Simulation summary

According to r²SCANh, Sn₇Ge₁₅IrO₄₄(PO₄) [P1, no. 1] has a formation energy per atom of -1.75 eV atom⁻¹.